According to HSE06+D3(BJ), indium selenide (InSe3) (P1) has a me* of 0.26 m₀.
According to DFT-PBEsol, magnesium gallium telluride (MgGa2Te4) (I-4) has a me* of 0.34 m₀.
At the r2SCAN+SOC level, Cs3RbAu2Sb2 (Pm) shows a me* of 0.59 m₀.
According to DFT-r2SCAN, magnesium cadmium zinc oxide (MgCdZnO3) (P2_1/m) has a me* of 0.24 m₀.